DFT results

crystal; space group; case; method; elastic tensor component C33 [GPa]; elastic tensor component C44 [GPa]; ν (Hill average); isotropic aggregate V_P [km s⁻¹]; transverse sound velocity v_t of the polycrystalline aggregate [km s⁻¹]; Debye temperature Θ_D from the average sound velocity [K]
Sr5PbTe6; P-31m; -; DFT-r2SCAN; 71.82; 26.05; 0.256; 3.498; 2.004; 197.5
GeSi5C6; P-4m2; keeping the SnSi5C6 lattice; DFT-r2SCAN; 355.5; 225.1; 0.114; 10.90; 7.198; 1049
Hf5Al2N3; R-3m; -; DFT-PBEsol; 297.9; 138.4; 0.217; 5.553; 3.339; 450.1
RuCoCu2Al6; P3m1; -; DFT-HSE06; 284.5; 78.03; 0.247; 6.824; 3.954; 535.4